PBEsol+U+SOC gives AlMnF₅ (Immm, no. 71) a magnetization M of 0.71 μB/atom.